Calculated properties

- BaSr₂Ru₃O₉ in R3m: LDA average DOS within approximately ±0.4 eV of the Fermi level 0.595 states/eV per atom
- hexagonal cadmium(II) telluride, (101̄0) surface plane, slab thickness = 15.8 Å: PBEsol E_vac − E_VBM 5.25 eV [expt.: CdTe (F-43m): ionisation energy 5.7 eV]
- GaAl2P3 in P31m, Ge substituting for Ga, 1 in 6: HSE06 (remark: doubtful: it includes the strain energy of another functional's geometry) energy of substitution 1.94 eV
- V₄Pd₅ in I4/mmm: r2SCAN average DOS within approximately ±0.2 eV of the Fermi level 1.081 states/eV per atom
- WRu3 in I4/mmm: MACE-MPA-0 (machine-learned potential) Voigt–Reuss–Hill shear modulus 164.4 GPa, polycrystalline Young's modulus (Hill) 420.0 GPa, elastic constant C11 479.6 GPa, elastic constant C12 233.4 GPa, elastic constant C13 231.2 GPa, elastic constant C33 478.7 GPa
- Zr₄Ta₂SiC₄ in C2/m: SCAN (remark: doubtful: it includes the strain energy of another functional's geometry) formation energy -0.65 eV per atom
- LaNi₃Zn₂, (110) thin film, roughly 12 angstroms thick, using the ordered phase's crystallographic axes: PBEsol workfunction 3.65 eV
- RbK₂LaBr₆ in R3, Ba_{La}, substituted fraction x = 1/4: r2SCAN total spin magnetic moment of the cell 1 μ_B, maximum local spin moment 0.214 μ_B
- GaGe2Bi, (110) film, about 8 Å thick: HSEsol+SOC theoretical electronic band gap 0.00 eV
- Y₂TeSe in P4mm, (110) surface plane, slab thickness = 11.6 Å: WC (remark: doubtful: it includes the strain energy of another functional's geometry) surface energy per unit area 0.47 J m⁻²
- HfVS₄ in P3̄m1, Ga_{V}, substituted fraction x = 1/6: PBEsol+DMFT (remark: doubtful: the cells may differ in a second way, such as a distortion that only some of them made, so their differences needn't come from the stated change) largest long-lived d-shell local moment in the paramagnetic state 1.175 μ_B, highest instantaneous on-site magnetic moment of the d electrons 2.008 μ_B
- InAlTe3 in P21/c, (010) surface, 12.2 Å film: r²SCAN+D4 electron affinity (EA) 4.60 eV
- SrLaAgIn in F4̄3m, (110) surface plane, slab thickness = 11.0 Å: HSEsol+SOC (remark: doubtful: it includes the strain energy of another functional's geometry) surface energy per unit area 0.69 J m⁻²
- HfPdSi₂ in Pmc2₁, (010) surface plane, slab thickness = 13.9 Å: HSE06 theoretical electronic band gap 0.00 eV
- Y₂PtSi in Amm2, v_{Pt}[0], 24-site supercell: HSE06 average DOS within approximately ±0.4 eV of the Fermi level 0.421 states/eV per atom
- Mg₂Cd₄HgSe₇ in R3m, Hg_{Mg}[0] (site 2 of 2), 42-atom cell, μi = μi(pure element): MACE-MPA-0 (machine-learned potential) formation energy E_f 2.07 eV